Li₂GeMoO₆ (space group R3, #146) | r²SCAN | theoretical density 4.91 g/cm3 | energy above the lowest-energy combination of other phases 102 meV per atom | cohesive energy Ec 5.04 eV atom⁻¹
Li₂Pt₃B (space group P4₃32, #212) | r²SCAN | theoretical density 12.95 g/cm3 | energy above the lowest-energy combination of other phases -3 meV per atom | cohesive energy Ec 5.00 eV atom⁻¹ | electronic DOS g(EF) 0.30 per eV per atom
AcCuSb₂ (space group P4/nmm, #129) | r2SCAN+rVV10 | theoretical density 8.35 g/cm3 | energy above the lowest-energy combination of other phases -11 meV per atom | cohesive energy Ec 4.20 eV atom⁻¹ | electronic DOS g(EF) 0.37 per eV per atom
Li₂BiSe₂Br (space group P3̄m1, #164) | GGA-PBEsol | theoretical density 5.66 g/cm3
Zr₂PI₂ (space group P3̄m1, #164) | r2SCAN+rVV10 | theoretical density 5.83 g/cm3 | cohesive energy Ec 5.03 eV atom⁻¹ | electronic DOS g(EF) 0.233 per eV per atom
SrCu (space group P63/mmc) | r2SCAN+rVV10 | theoretical density 4.10 g/cm3 | energy above the lowest-energy combination of other phases -25 meV per atom | cohesive energy Ec 3.09 eV atom⁻¹ | electronic DOS g(EF) 0.50 per eV per atom
ordered Ga₂Ge₀.₅Si₀.₅S (space group I4̄, #82) | r²SCAN | theoretical density 4.23 g/cm3 | energy above the lowest-energy combination of other phases 31 meV per atom | cohesive energy Ec 3.58 eV atom⁻¹
ordered Ba₀.₇₅Ca₀.₂₅Br₂ (space group P4̄3m, #215) | r²SCAN | theoretical density 4.08 g/cm3 | energy above the lowest-energy combination of other phases 37 meV per atom | cohesive energy Ec 4.02 eV atom⁻¹
ordered Hf₀.₅Ti₀.₅Cl₂ (space group Pmmn, #59) | r2SCAN+rVV10 | theoretical density 5.10 g/cm3 | energy above the lowest-energy combination of other phases 14 meV per atom | cohesive energy Ec 4.68 eV atom⁻¹
YB₂C₂ (space group P4/mbm, #127) | r²SCAN | theoretical density 4.37 g/cm3 | energy above the lowest-energy combination of other phases -42 meV per atom | electronic DOS g(EF) 0.18 per eV per atom
ordered CsTe₀.₅Se₁.₅ (space group Cm, #8) | r2SCAN+rVV10 | theoretical density 4.26 g/cm3 | energy above the lowest-energy combination of other phases 55 meV per atom | cohesive energy Ec 2.86 eV atom⁻¹
ScTaC₂ (space group C2/m, #12) | r²SCAN | theoretical density 8.92 g/cm3 | energy above the lowest-energy combination of other phases 23 meV per atom | cohesive energy Ec 7.61 eV atom⁻¹ | electronic DOS g(EF) 0.13 per eV per atom
Zr₂CS MAX phase | r²SCAN | theoretical density 6.06 g/cm3 | energy above the lowest-energy combination of other phases -56 meV per atom | electronic DOS g(EF) 0.18 per eV per atom [experiment: density = 6.2 g/cm³]
antiperovskite Sm₃SnC | r²SCAN | theoretical density 7.65 g/cm3 | energy above the lowest-energy combination of other phases -72 meV per atom | electronic DOS g(EF) 0.39 per eV per atom
Sr2AuAs (space group Fm-3m) | r2SCAN+rVV10 | theoretical density 6.87 g/cm3 | energy above the lowest-energy combination of other phases 37 meV per atom | cohesive energy Ec 3.79 eV atom⁻¹
YSiB₃O₈ (space group P2₁2₁2₁, #19) | r²SCAN | theoretical density 3.73 g/cm3 | cohesive energy Ec 6.83 eV atom⁻¹
Zr₂Pd₂GaBi (space group I4̄2d, #122) | r²SCAN | theoretical density 8.85 g/cm3 | energy above the lowest-energy combination of other phases -19 meV per atom | cohesive energy Ec 4.83 eV atom⁻¹
TiNbS6 (space group Pm) | rev-vdW-DF2 | theoretical density 3.80 g/cm3 | energy above the lowest-energy combination of other phases 10 meV per atom | electronic DOS g(EF) 0.20 per eV per atom
Mg₂PtZn (space group Fm3̄m, #225) | r²SCAN | theoretical density 7.98 g/cm3 | energy above the lowest-energy combination of other phases 68 meV per atom | cohesive energy Ec 3.19 eV atom⁻¹ | electronic DOS g(EF) 0.27 per eV per atom
AgSCN (space group C2/c, #15) | r²SCAN | theoretical density 3.85 g/cm3 | energy above the lowest-energy combination of other phases 268 meV per atom | cohesive energy Ec 4.34 eV atom⁻¹ [experiment: density = 3.746 g/cm³]
NbTcO₆ (space group R3, #146) | vdW-DF-cx | theoretical density 4.56 g/cm3
CsNbO₃ (space group P2₁/c, #14) | r²SCAN | theoretical density 4.79 g/cm3 | energy above the lowest-energy combination of other phases -37 meV per atom | cohesive energy Ec 5.86 eV atom⁻¹
LiPbF₃ (space group R3c, #161) | r²SCAN | theoretical density 7.34 g/cm3 | energy above the lowest-energy combination of other phases 10 meV per atom | cohesive energy Ec 4.20 eV atom⁻¹
CaBeGe (space group P4/nmm) | r²SCAN | theoretical density 3.62 g/cm3 | energy above the lowest-energy combination of other phases 66 meV per atom | cohesive energy Ec 3.70 eV atom⁻¹ | electronic DOS g(EF) 0.10 per eV per atom